Relaxed structures from a DFT study of interstitial H near the interface of amorphous Al2O3 on amorphous SiO2

They can include metastable forms and reference structures, such as a clean host or a free molecule. Learned potentials proposed many of the starting structures, and made any amorphous part.

A periodic cell (Al52HO148Si35, charge -1), relaxed in HSE06:
236
Lattice="11 0 0 0 11 0 0 0 24.3453" pbc="T T T"
Al 2.365 8.418 0.074
Al 5.336 0.998 0.151
Al 2.482 2.907 0.176
O 2.857 6.332 0.235
Si 7.104 7.421 0.282
O 1.026 1.948 0.382
Si 8.861 5.148 0.436
O 4.168 8.703 0.372
O 4.063 2.164 0.534
Al 5.959 4.829 0.619
O 2.37 10.29 0.625
Al 0.866 0.212 0.781
Al 10.491 2.8 0.863
O 9.421 1.524 1.192
O 7.607 4.355 1.156
O 6.037 6.552 1.2
Al 9.828 7.753 1.264
O 8.072 8.306 1.279
Al 3.826 10.004 1.642
O 9.528 6.028 1.656
O 1.851 7.999 1.719
O 5.123 0.193 1.757
O 2.607 3.68 1.799
Al 2.362 6.317 1.969
O 5.402 4.11 2.104
Al 4.143 2.946 2.217
O 10.897 3.539 2.403
O 0.613 10.862 2.525
Al 8.486 1.275 2.585
O 10.502 8.536 2.62
O 7.472 10.847 2.801
Al 5.407 6.787 2.945
Al 7.388 9.105 2.862
Al 1.245 9.187 2.903
Al 7.1 4.122 3.026
Al 10.294 5.134 3.011
O 1.159 5.526 2.955
O 5.777 8.475 2.954
O 7.06 2.277 3.111
Al 1.483 3.685 3.233
O 3.664 6.437 3.21
O 3.058 9.874 3.208
Al 5.907 0.864 3.295
O 4.39 1.978 3.654
O 8.732 4.382 3.69
Al 0.306 0.862 3.948
O 1.621 2.003 3.936
O 6.347 5.628 3.934
O 9.596 1.377 3.965
O 8.371 8.419 4.111
O 10.135 6.28 4.316
O 2.754 4.066 4.443
Al 10.18 8.005 4.361
O 0.976 8.53 4.527
Al 3.848 10.29 4.723
O 5.533 10.841 4.721
Al 3.03 5.745 4.821
Al 3.131 2.33 5.02
O 10.818 3.453 5.343
Al 9.393 2.437 5.376
Al 9.129 5.209 5.364
O 0.228 10.885 5.461
O 2.96 0.527 5.625
O 3.586 8.798 5.636
O 4.417 5.704 5.83
Al 6.216 5.966 5.783
Al 7.888 8.235 5.834
O 7.981 6.407 5.986
Al 1.894 8.314 5.974
O 8.352 3.681 6.057
O 2.007 6.58 6.146
O 7.947 10.064 6.135
O 6.107 7.766 6.21
O 9.814 8.357 6.188
Al 6.479 0.055 6.289
Al 9.665 10.488 6.429
Al 1.565 0.135 6.64
O 6.545 1.703 6.611
O 9.484 1.292 6.692
O 3.535 2.965 6.688
O 10.291 5.531 6.739
Al 4.74 8.571 6.946
Al 10.988 3.973 6.996
O 6.109 4.618 7.026
Al 7.113 3.192 7.173
Al 4.356 4.547 7.293
O 1.682 9.474 7.319
O 5.556 10.069 7.358
O 1.197 1.566 7.578
O 1.558 4.265 7.646
Al 9.835 6.953 7.649
Al 1.859 5.96 7.905
Al 2.491 2.813 8.214
O 10.091 10.546 8.154
Al 10.495 1.373 8.31
O 10.111 3.166 8.328
O 3.573 5.875 8.342
O 0.481 7.01 8.477
O 8.758 8.166 8.517
O 3.993 8.729 8.553
O 8.721 5.749 8.751
O 7.37 3.341 8.96
O 4.288 3.615 8.969
Al 2.438 9.416 9.01
Al 5.658 9.623 9.123
Al 8.912 9.773 9.206
Al 8.985 4.093 9.328
O 7.297 10.431 9.33
Al 7.757 7.046 9.427
O 2.196 10.969 9.593
O 6.226 7.928 9.669
O 1.919 2.766 9.892
Al 5.845 3.632 9.863
O 10.829 1.117 10.131
Al 3.744 5.34 10.127
O 1.765 5.486 10.129
O 5.056 10.947 10.118
Al 0.713 6.93 10.259
O 1.935 8.255 10.345
O 5.625 5.283 10.407
Al 6.755 0.595 10.667
Al 1.637 1.205 10.686
O 8.357 1.309 10.848
O 9.536 9.923 10.796
O 9.825 4.194 10.851
O 5.921 2.386 11.136
O 7.81 6.749 11.144
O 4.019 6.868 11.134
Si 9.686 0.471 11.154
Al 1.509 3.955 11.231
O 10.34 7.285 11.187
Al 5.882 6.941 11.25
O 3.322 4.167 11.639
Si 2.958 7.982 11.651
Al 4.497 10.774 11.795
O 2.984 0.861 11.938
O 3.717 9.276 12.034
O 7.603 4.03 12.136
O 0.972 2.372 12.162
Si 9.082 7.076 12.151
O 6.261 10.898 12.217
Si 9.186 4.3 12.336
Si 6.473 3.001 12.597
O 0.915 4.949 12.569
O 10.209 0.632 12.675
O 1.984 7.353 12.761
O 6.051 7.693 12.825
O 9.297 5.742 13.031
Si 3.731 4.043 13.223
O 8.616 8.22 13.173
Si 10.798 2.023 13.257
O 9.728 3.196 13.345
O 5.331 3.937 13.283
Si 1.648 5.96 13.546
Si 3.128 1.115 13.554
O 6.948 1.841 13.565
O 4.556 0.383 13.69
Si 7.117 8.351 13.837
O 3.149 2.68 13.911
Si 6.268 0.348 13.962
O 3.077 5.292 14.021
O 6.936 9.882 14.288
O 2.111 0.241 14.437
O 0.143 1.775 14.816
O 0.709 6.361 14.779
O 7.082 7.563 15.271
H 6.154 0.712 15.406
Si 1.032 0.666 15.562
O 0.227 10.401 16.119
Si 0.005 6.512 16.199
O 10.38 7.992 16.404
O 9.823 5.433 16.456
O 1.797 1.337 16.794
Si 6.885 7.769 16.846
Si 10.701 9.345 17.219
O 1.146 6.289 17.312
O 5.414 7.236 17.272
O 7.109 9.344 17.296
O 8.184 1.149 17.596
O 7.804 6.679 17.616
O 1.686 3.75 17.696
Si 8.865 5.489 17.767
O 8.236 3.976 17.947
O 3.231 8.3 17.935
O 9.451 9.946 18.023
Si 7.963 10.542 18.033
Si 1.857 2.218 18.115
Si 1.859 5.239 18.281
O 3.42 5.667 18.304
Si 4.231 7.081 18.318
O 0.743 9.004 18.393
Si 8.039 2.482 18.568
O 3.294 1.999 18.83
O 9.769 6.028 19.008
Si 2.219 8.986 18.977
O 0.751 1.693 19.201
O 6.552 2.262 19.211
O 2.644 10.499 19.234
O 7.271 10.726 19.504
O 1.128 5.234 19.737
O 9.074 2.398 19.839
Si 3.335 0.78 19.893
O 4.708 7.237 19.878
Si 6.349 0.919 20.113
O 4.837 0.407 20.197
Si 10.677 5.713 20.306
O 2.333 8.12 20.347
Si 0.807 1.376 20.803
O 9.73 4.668 21.086
Si 3.649 7.514 21.079
O 2.394 1.206 21.167
Si 9.586 3.098 21.218
O 10.979 0.093 21.298
O 10.978 6.801 21.429
O 6.654 1.273 21.629
O 0.086 2.589 21.578
O 3.344 6.199 21.953
O 4.297 8.619 22.064
O 9.931 8.961 22.13
O 8.567 2.789 22.425
Si 10.118 10.497 22.55
Si 0.005 7.856 22.638
O 8.683 0.195 22.749
Si 7.711 1.474 22.811
O 1.516 8.337 22.945
O 2.476 4.064 23.281
Si 3.404 5.366 23.335
Si 5.031 9.149 23.367
O 5.087 10.72 23.39
O 6.449 8.379 23.545
O 4.937 4.917 23.625
O 7.977 6.239 23.907
O 10.849 10.508 23.969
O 10.472 7.376 24.084
O 6.861 1.708 24.157
O 9.953 4.157 24.238

A periodic cell (Al52O148Si35), relaxed in r2SCAN:
235
Lattice="11 0 0 0 11 0 0 0 24.3453" pbc="T T T"
Al 2.4 8.404 0.042
Al 2.506 2.92 0.138
Al 5.36 1.009 0.151
O 2.877 6.356 0.191
Si 7.125 7.412 0.25
O 1.059 1.954 0.382
Si 8.902 5.153 0.409
O 4.21 8.693 0.384
O 4.071 2.159 0.522
Al 6.006 4.811 0.582
O 2.413 10.295 0.604
Al 0.915 0.212 0.769
Al 10.519 2.804 0.842
O 7.657 4.349 1.149
O 9.426 1.55 1.179
O 6.069 6.54 1.187
Al 9.848 7.775 1.231
O 8.082 8.31 1.257
O 9.55 6.045 1.642
Al 3.855 10.001 1.626
O 1.861 7.992 1.693
O 5.146 0.196 1.763
O 2.647 3.725 1.764
Al 2.387 6.309 1.929
O 5.443 4.108 2.083
Al 4.173 2.952 2.186
O 10.919 3.539 2.399
O 0.641 10.846 2.511
Al 8.5 1.263 2.565
O 10.517 8.529 2.613
Al 7.405 9.09 2.839
O 7.49 10.833 2.801
O 1.186 5.537 2.949
Al 5.435 6.77 2.92
Al 1.268 9.172 2.886
Al 7.134 4.108 2.999
Al 10.324 5.148 2.981
O 5.794 8.462 2.978
O 7.087 2.269 3.126
Al 1.518 3.683 3.186
O 3.688 6.427 3.186
O 3.084 9.838 3.195
Al 5.929 0.858 3.293
O 4.422 1.989 3.64
O 8.765 4.374 3.685
Al 0.328 0.865 3.912
O 1.665 1.984 3.868
O 6.376 5.619 3.942
O 9.604 1.334 3.956
O 8.38 8.391 4.101
O 10.156 6.264 4.32
Al 10.198 7.99 4.332
O 2.758 4.057 4.432
O 0.998 8.523 4.527
Al 3.876 10.252 4.699
O 5.553 10.828 4.733
Al 3.038 5.738 4.781
Al 3.149 2.317 4.972
Al 9.117 5.186 5.329
Al 9.406 2.359 5.385
O 10.887 3.27 5.4
O 0.244 10.871 5.439
O 2.985 0.505 5.587
O 3.59 8.786 5.667
O 4.42 5.672 5.817
Al 6.218 5.946 5.781
Al 7.882 8.211 5.813
O 8.375 3.634 6.045
O 8.002 6.386 6.02
Al 1.896 8.293 5.983
O 2.01 6.557 6.138
O 6.108 7.746 6.226
O 9.836 8.344 6.17
O 7.942 10.022 6.152
Al 6.481 0.026 6.302
Al 9.684 10.406 6.399
Al 1.593 0.107 6.572
O 9.468 1.211 6.712
O 6.526 1.669 6.671
O 3.531 2.927 6.66
O 10.301 5.455 6.7
Al 10.985 3.903 7.001
Al 4.747 8.555 6.969
O 6.119 4.596 7.054
Al 7.13 3.167 7.161
Al 4.349 4.505 7.253
O 1.722 9.485 7.364
O 5.549 10.061 7.407
Al 9.821 6.889 7.584
O 1.262 1.419 7.673
O 1.552 4.202 7.652
Al 1.839 5.91 7.865
O 10.144 10.443 8.129
Al 2.513 2.766 8.208
Al 10.503 1.278 8.281
O 3.551 5.809 8.334
O 10.139 3.074 8.356
O 0.457 6.968 8.432
O 8.749 8.089 8.489
O 4.035 8.705 8.618
O 8.755 5.656 8.742
O 4.268 3.525 8.941
O 7.394 3.244 8.969
Al 2.463 9.372 9.028
Al 5.736 9.542 9.152
Al 8.936 9.696 9.151
O 7.354 10.484 9.213
Al 9.015 4.014 9.351
Al 7.799 6.951 9.431
O 6.284 7.878 9.662
Al 5.836 3.588 9.804
O 1.906 2.701 9.883
O 2.57 10.887 9.908
O 10.825 0.927 10.114
Al 3.693 5.263 10.112
O 1.706 5.441 10.113
Al 0.651 6.882 10.218
O 1.875 8.213 10.309
Al 6.816 0.704 10.449
O 5.59 5.208 10.374
O 5.298 10.765 10.409
Al 1.507 1.223 10.749
O 9.486 9.787 10.78
O 9.828 4.09 10.893
O 8.369 1.187 11
O 5.934 2.28 11.038
O 7.77 6.587 11.136
O 3.978 6.801 11.072
Si 9.698 0.306 11.206
Al 1.421 3.949 11.21
Al 5.85 6.848 11.203
O 10.276 7.17 11.166
Al 3.836 10.765 11.381
O 3.267 4.11 11.609
Si 2.909 7.89 11.62
O 3.664 9.194 11.994
O 0.819 2.425 12.055
O 7.607 3.871 12.132
O 2.53 0.717 12.155
Si 9.029 6.955 12.155
Si 9.182 4.176 12.388
Si 6.441 2.877 12.562
O 0.857 4.908 12.587
O 10.301 0.502 12.684
O 1.939 7.283 12.727
O 5.979 7.602 12.757
O 4.656 0.455 13.071
O 9.244 5.636 13.061
O 8.548 8.153 13.106
O 5.308 3.845 13.194
Si 3.699 3.983 13.193
Si 10.824 1.942 13.256
O 6.871 1.628 13.44
O 9.69 3.056 13.419
O 6.806 10.038 13.487
Si 3.218 1.027 13.625
Si 1.606 5.913 13.559
Si 7.019 8.433 13.657
O 3.162 2.61 13.882
O 3.052 5.234 13.994
Si 6.048 0.344 14.118
O 0.418 1.659 14.709
O 2.511 0.158 14.759
O 0.676 6.373 14.771
O 6.94 7.976 15.202
O 5.599 0.46 15.572
Si 1.226 0.616 15.647
O 0.356 10.355 16.096
Si 10.984 6.562 16.204
O 10.344 8.038 16.408
O 9.821 5.463 16.463
Si 6.837 7.959 16.807
O 1.726 1.391 16.932
O 5.386 7.38 17.242
Si 10.704 9.391 17.223
O 1.152 6.377 17.29
O 7.111 9.479 17.338
O 7.79 6.798 17.427
O 8.169 1.3 17.611
O 1.742 3.841 17.701
Si 8.812 5.598 17.737
O 9.465 10.108 17.943
O 8.154 4.108 17.976
O 3.211 8.453 17.962
Si 7.963 10.693 18.035
Si 1.856 2.326 18.207
Si 1.866 5.34 18.277
O 3.415 5.806 18.312
Si 4.219 7.228 18.31
O 0.692 9.036 18.443
Si 7.989 2.607 18.605
O 3.29 2.075 18.913
O 9.69 6.16 18.993
Si 2.174 9.071 19.03
O 0.739 1.878 19.315
O 6.513 2.358 19.267
O 2.54 10.588 19.366
O 7.307 10.845 19.53
O 1.081 5.324 19.705
O 9.043 2.518 19.867
O 4.728 7.36 19.866
Si 3.318 0.853 19.977
Si 6.33 0.994 20.144
O 4.825 0.435 20.228
Si 10.634 5.822 20.267
O 2.313 8.143 20.359
Si 0.807 1.49 20.9
O 9.728 4.775 21.089
Si 3.649 7.558 21.066
O 2.403 1.334 21.264
Si 9.546 3.21 21.253
O 0.034 0.151 21.352
O 10.952 6.928 21.367
O 6.62 1.332 21.674
O 0.008 2.646 21.699
O 3.374 6.213 21.912
O 4.257 8.653 22.092
O 9.889 9.046 22.16
O 8.471 2.958 22.438
Si 10.984 7.93 22.614
Si 10.123 10.578 22.578
O 8.727 0.358 22.759
Si 7.696 1.589 22.827
O 1.5 8.39 22.939
O 2.491 4.08 23.246
Si 3.43 5.378 23.292
Si 5.057 9.151 23.366
O 5.147 10.72 23.403
O 6.467 8.355 23.503
O 4.958 4.919 23.606
O 7.995 6.223 23.881
O 10.461 7.381 24.045
O 10.83 10.522 24.016
O 6.863 1.784 24.199
O 10.019 4.177 24.224

A periodic cell (Al104HO296Si70, charge +1), relaxed in HSE06:
471
Lattice="11 11 0 -11 11 0 0 0 24.3453" pbc="T T T"
Al 2.373 19.401 0.049
Al 2.499 2.913 0.146
Al 2.38 8.408 0.056
Al -5.646 12.008 0.124
O 2.873 6.343 0.209
Al 5.364 11.998 0.154
Al 2.507 13.902 0.156
O 2.875 17.336 0.215
Si -3.884 7.415 0.268
Si 7.114 7.417 0.266
O 1.045 1.957 0.379
Si -2.113 5.153 0.43
O -6.825 8.71 0.368
O 4.181 8.711 0.371
O 1.047 12.952 0.379
Si -2.118 16.149 0.421
O -6.923 13.168 0.513
O 4.084 13.157 0.528
O -8.644 10.287 0.596
O 2.366 10.289 0.621
Al -5.011 15.828 0.598
Al 5.99 15.821 0.608
Al -10.14 11.218 0.757
Al 0.864 11.216 0.767
Al -0.487 13.805 0.85
Al -0.486 2.806 0.86
O -3.36 4.352 1.161
O -4.941 6.544 1.199
O 6.054 6.55 1.196
Al -1.16 7.762 1.236
O -1.545 12.523 1.193
O 9.453 12.526 1.204
O -3.365 15.355 1.157
Al -1.164 18.759 1.233
O -2.917 8.305 1.263
O 8.077 8.303 1.271
Al -7.186 10.029 1.599
Al 3.823 10.015 1.622
O -1.451 17.032 1.643
O -1.451 6.038 1.654
O 1.863 7.991 1.705
O -5.872 11.198 1.733
O 1.852 18.988 1.7
O 2.636 3.703 1.772
O 5.132 11.19 1.763
O 2.638 14.69 1.782
Al 2.384 6.312 1.94
Al 2.383 17.314 1.947
O -5.572 15.118 2.092
O 5.434 15.103 2.099
Al 4.17 13.941 2.199
Al -6.832 13.951 2.184
O -0.08 3.544 2.409
O -0.087 14.545 2.401
O -10.385 10.859 2.506
O 0.616 10.859 2.516
O -0.484 8.525 2.605
Al -2.502 12.263 2.565
Al 8.497 12.263 2.577
O -0.495 19.531 2.601
Al -3.595 9.093 2.84
Al 7.401 9.095 2.846
O -3.516 10.836 2.781
O 7.48 10.837 2.803
Al -5.565 6.771 2.937
Al 5.43 6.774 2.93
Al 1.254 9.188 2.875
Al 1.249 20.187 2.872
Al -3.871 4.107 3.011
Al -0.678 5.144 2.997
O 1.194 5.532 2.964
O -5.194 8.453 2.983
O 5.8 8.457 2.99
Al -3.882 15.111 3.005
Al -0.686 16.143 2.994
O 1.186 16.531 2.961
O -3.922 13.27 3.096
O 7.081 13.267 3.125
Al 1.519 3.682 3.198
O 3.685 6.434 3.189
O -7.939 9.873 3.174
O 3.072 9.86 3.2
Al 1.51 14.683 3.199
O 3.688 17.428 3.195
Al -5.08 11.862 3.254
Al 5.923 11.854 3.291
O -6.589 12.989 3.631
O 4.408 12.978 3.65
O -2.24 4.378 3.696
O -2.252 15.378 3.693
Al 0.319 0.874 3.914
O 1.651 1.997 3.901
O -4.63 5.605 3.944
Al 0.305 11.875 3.92
O 1.64 12.995 3.905
O -4.643 16.619 3.95
O 9.597 12.347 3.972
O -1.413 12.355 3.966
O -2.611 8.388 4.09
O 8.382 8.422 4.114
O -0.835 6.263 4.332
Al -0.807 7.99 4.332
O -0.864 17.277 4.312
Al -0.816 19.003 4.33
O 2.77 4.06 4.435
O 2.76 15.058 4.437
O 0.979 8.548 4.515
O 0.969 19.548 4.515
Al -7.137 10.285 4.674
Al 3.862 10.282 4.702
O -5.457 10.841 4.68
O 5.546 10.839 4.74
Al 3.032 5.744 4.771
Al 3.041 16.739 4.782
Al -7.845 13.333 4.988
Al 3.137 13.328 4.987
Al -1.869 5.184 5.345
Al -1.9 16.207 5.335
Al -1.589 2.376 5.398
O -0.134 3.327 5.402
O -10.757 10.894 5.447
O 0.229 10.886 5.448
Al -1.614 13.394 5.386
O -0.147 14.33 5.397
O -7.434 8.802 5.607
O -8.008 11.529 5.594
O 2.974 11.524 5.608
O 3.576 8.818 5.673
O 4.396 5.718 5.829
Al -4.774 5.931 5.772
Al -3.115 8.211 5.796
Al 7.88 8.23 5.822
O 4.417 16.675 5.824
Al -4.799 16.966 5.782
O -2.992 6.384 6.021
Al 1.884 8.315 5.955
O -3.021 17.408 6.01
Al 1.882 19.325 5.958
O -2.632 3.638 6.058
O 1.989 6.579 6.11
O -3.04 10.036 6.101
O -2.637 14.664 6.066
O 2.011 17.587 6.12
O -4.894 7.719 6.165
O 6.099 7.767 6.242
O -1.171 8.34 6.18
O 7.948 10.042 6.168
Al -4.503 11.039 6.223
O -1.172 19.357 6.184
Al 6.482 11.036 6.301
Al -1.326 10.433 6.414
Al 9.69 10.435 6.418
Al -9.407 11.142 6.575
Al 1.57 11.134 6.579
O -4.443 12.675 6.614
O -0.704 5.469 6.734
O -1.525 12.242 6.709
O 9.49 12.235 6.727
O 6.524 12.669 6.698
O 3.509 13.95 6.684
O -7.476 13.96 6.688
O -0.72 16.499 6.705
Al -6.267 8.528 6.88
Al -0.019 3.915 7.018
Al 4.732 8.577 6.97
Al -0.057 14.943 7.005
O -4.914 15.607 7.034
O 6.111 15.595 7.054
Al -3.901 14.18 7.155
Al 7.123 14.171 7.167
Al 4.324 4.553 7.268
O -9.301 9.508 7.34
O 1.679 9.488 7.342
O -5.402 9.997 7.257
Al 4.345 15.524 7.266
O 5.548 10.074 7.407
Al -1.196 6.91 7.597
Al -1.182 17.927 7.598
O 1.273 1.45 7.688
O 1.542 4.226 7.682
O 1.243 12.444 7.688
O 1.517 15.237 7.654
Al 1.822 5.938 7.819
Al 1.835 16.941 7.833
Al 2.515 2.802 8.244
O -0.901 10.484 8.154
O 10.143 10.48 8.154
Al 2.472 13.812 8.204
Al -0.474 1.303 8.312
O 3.516 5.877 8.338
Al -0.529 12.317 8.284
O 3.536 16.837 8.327
O -0.867 3.091 8.365
O -0.891 14.113 8.361
O 0.462 17.975 8.44
O 0.459 6.962 8.455
O -2.246 8.107 8.509
O -7 8.732 8.512
O -2.252 19.129 8.506
O 4.008 8.765 8.623
O -2.292 5.684 8.754
O -2.255 16.704 8.756
Al 2.385 9.325 8.99
Al -8.562 9.377 9.001
Al -5.295 9.598 8.995
O -3.65 14.311 8.959
O 7.386 14.259 8.977
O -6.766 14.62 8.978
O 4.274 14.581 8.961
Al 5.742 9.571 9.136
Al -2.078 9.704 9.2
Al 8.931 9.735 9.163
O 7.341 10.518 9.213
Al -1.993 4.046 9.336
O -3.686 10.382 9.32
Al -2.027 15.049 9.345
Al -3.257 6.992 9.41
Al -3.207 17.994 9.44
O -4.78 7.909 9.621
O 6.275 7.921 9.665
O -5.948 11.106 9.711
Al -5.184 14.64 9.834
Al 5.841 14.659 9.806
O 1.918 2.707 9.931
O 2.432 10.854 9.877
O 1.911 13.742 9.896
O -8.564 10.847 9.956
Al 3.684 5.312 10.127
O -0.208 12.022 10.128
Al 3.713 16.324 10.109
O 1.737 16.458 10.143
O -0.154 0.982 10.163
O 1.732 5.436 10.19
Al 0.655 6.853 10.237
Al 0.668 17.886 10.22
O 1.866 8.201 10.317
O 1.891 19.207 10.295
O 5.281 10.809 10.398
Al 6.811 11.767 10.399
O -5.412 16.276 10.394
O 5.61 16.277 10.387
Al -4.347 11.631 10.515
O 9.468 9.837 10.791
O -1.476 9.853 10.806
Al -9.409 12.216 10.808
Al 1.481 12.283 10.752
O -1.148 4.141 10.861
O -2.726 12.204 10.932
O -1.256 15.13 10.905
O 8.355 12.217 10.988
O 5.936 13.324 11.043
O -3.235 6.724 11.137
O 3.987 6.865 11.105
Al 3.719 10.719 11.145
Al -6.976 10.815 11.103
O -5.091 13.4 11.105
O 3.997 17.849 11.102
Al 5.853 6.915 11.218
Al -5.148 6.963 11.214
O -0.703 7.218 11.183
Si -1.369 11.395 11.183
Si 9.698 11.355 11.208
Al 1.497 14.983 11.248
O -3.222 17.673 11.155
O -0.698 18.229 11.169
Al 1.484 3.929 11.27
Si 2.883 7.918 11.642
O 3.32 15.14 11.631
Si 2.935 18.97 11.601
O 3.293 4.137 11.683
O -7.292 9.299 11.845
O -5.206 10.911 11.939
O 3.567 9.277 12.015
O 2.822 11.928 12.02
O -3.387 3.945 12.076
Si -1.963 7.034 12.15
O -7.931 11.943 12.071
O 0.868 13.429 12.116
O 0.931 2.325 12.177
Si -1.946 18.029 12.153
Si -1.805 4.246 12.338
O -3.43 14.968 12.273
Si -1.848 15.256 12.408
Si 6.471 13.944 12.527
O 0.861 4.865 12.635
Si -4.589 13.945 12.61
O 0.929 15.97 12.595
O 1.925 7.277 12.738
O 5.992 7.744 12.747
O 10.247 11.532 12.711
O -0.784 11.605 12.672
O -4.992 7.74 12.784
O 2.013 18.383 12.766
O -1.767 5.693 13.03
O -1.723 16.718 13.062
O -2.432 19.211 13.131
O -2.425 8.203 13.155
O 5.339 14.846 13.236
Si 3.731 15.032 13.216
Si -0.217 1.957 13.296
O -1.32 3.106 13.341
Si 3.679 3.998 13.277
Si -0.216 13.002 13.276
O -5.717 14.853 13.327
O 6.955 12.709 13.422
O -1.293 14.16 13.431
Si -4.923 11.221 13.502
O 4.714 11.49 13.542
O -4.175 12.673 13.519
Si 1.597 5.91 13.579
Si 3.233 12.106 13.604
Si 1.672 16.99 13.559
Si 7.054 8.464 13.704
O 6.886 10.093 13.703
Si -7.772 12.072 13.705
Si -3.925 8.386 13.796
O 3.16 13.678 13.924
O -7.896 13.656 13.996
O 3.114 16.304 13.999
O 3.04 5.271 14.05
O -4.105 9.993 14.101
O -6.364 11.456 14.188
Si 6.211 11.466 14.169
O -8.887 11.197 14.459
O 2.334 11.198 14.563
O 0.134 1.734 14.844
O 0.654 6.371 14.777
O 0.28 12.698 14.765
O 0.731 17.417 14.775
O 6.943 7.944 15.227
O -3.982 7.707 15.259
Si -9.949 11.644 15.599
Si 1.151 11.628 15.594
O 6.109 11.737 15.74
O 0.323 10.363 16.103
Si -0.019 6.526 16.216
H 6.847 12.116 16.235
Si 0.018 17.539 16.201
O 0.231 21.397 16.16
O -0.639 8.008 16.419
O -1.147 16.435 16.429
O -0.635 19.008 16.427
O -1.198 5.442 16.465
Si 6.849 7.876 16.831
O -9.18 12.349 16.801
O 1.823 12.355 16.833
Si -4.134 7.842 16.854
Si -0.278 9.36 17.223
O 1.144 6.303 17.298
O -5.595 7.293 17.268
O 5.405 7.295 17.258
O -3.889 9.419 17.281
O 1.17 17.317 17.293
Si -0.3 20.347 17.265
O 7.106 9.407 17.387
O -3.19 17.721 17.419
O -3.201 6.73 17.567
O -2.852 12.206 17.557
O 8.13 12.186 17.615
O 1.724 3.77 17.68
O 1.728 14.776 17.689
Si -2.152 16.527 17.706
Si -2.16 5.527 17.773
O -7.771 8.342 17.944
O 3.224 8.351 17.936
O -2.803 15.027 17.907
O -2.804 4.016 17.962
O -1.528 10.026 17.971
Si -3.02 10.606 18.029
Si 1.879 2.242 18.122
O 9.464 9.994 18.065
Si 7.977 10.575 18.136
Si 1.881 13.252 18.146
Si 1.865 5.26 18.272
O 3.419 5.714 18.296
Si -6.771 7.124 18.325
Si 4.224 7.13 18.313
Si 1.866 16.268 18.276
O 3.423 16.708 18.318
O 0.732 9.015 18.419
O 0.731 19.989 18.434
Si -2.987 13.534 18.549
Si 8.014 13.535 18.618
O -7.687 13.007 18.832
O 3.313 13.023 18.865
O -1.26 6.067 19.01
Si -8.784 9 19.005
Si 2.214 9.015 18.998
O -1.291 17.093 18.967
O 0.762 1.737 19.204
O 0.762 12.739 19.217
O -4.465 13.296 19.203
O 6.529 13.3 19.247
O -8.386 10.519 19.265
O 2.628 10.528 19.273
O -3.692 10.779 19.505
O 7.313 10.796 19.602
O 1.109 5.246 19.713
O 1.078 16.261 19.698
O -1.937 13.443 19.804
O -1.933 2.428 19.858
O -6.269 7.272 19.875
O 4.724 7.279 19.863
Si -7.658 11.792 19.904
Si 3.334 11.803 19.931
Si -4.651 11.95 20.109
O -6.152 11.399 20.176
O 4.838 11.414 20.228
Si 6.335 11.97 20.176
Si -0.331 5.74 20.295
O 2.34 8.126 20.348
Si -0.368 16.757 20.26
O 2.343 19.113 20.355
Si 0.821 1.409 20.806
Si 0.807 12.421 20.82
O -1.31 15.71 21.04
O -1.272 4.697 21.083
Si -7.335 7.516 21.078
Si 3.664 7.53 21.072
Si -1.404 3.129 21.239
O -8.592 12.242 21.175
O 2.393 12.25 21.197
Si -1.432 14.139 21.19
O -0.013 0.124 21.287
O -0.013 11.13 21.306
O -0.016 6.832 21.404
O -0.05 17.839 21.382
O 0.095 2.618 21.585
O -4.365 12.306 21.627
O 0.065 13.636 21.571
O 6.614 12.368 21.684
O 3.372 6.204 21.932
O 3.374 17.191 21.938
O -6.71 8.624 22.071
O 4.297 8.634 22.066
O -1.068 8.987 22.116
O -1.076 19.99 22.106
O -2.452 13.832 22.398
O -2.419 2.824 22.451
Si -0.885 10.521 22.543
Si 10.111 10.523 22.527
Si 0.006 7.879 22.618
Si -0.011 18.874 22.606
O -2.315 11.233 22.732
O 8.673 11.226 22.71
Si -3.289 12.508 22.794
Si 7.719 12.511 22.834
O 1.516 8.353 22.936
O 1.502 19.334 22.933
O 2.491 4.073 23.257
Si 3.425 5.371 23.311
O 2.497 15.062 23.267
Si 3.428 16.361 23.32
Si -5.957 9.15 23.362
Si 5.046 9.154 23.363
O -5.892 10.72 23.38
O 5.119 10.723 23.394
O -4.546 8.367 23.534
O 6.458 8.371 23.531
O -6.047 15.918 23.616
O 4.957 15.91 23.624
O -3.013 6.227 23.901
O -3.022 17.226 23.898
O -0.165 10.513 23.97
O -0.555 18.377 24.045
O -0.173 21.529 23.954
O -0.532 7.375 24.057
O -1.011 4.168 24.242
O -4.124 12.734 24.154
O 6.898 12.713 24.206
O -1.024 15.158 24.227
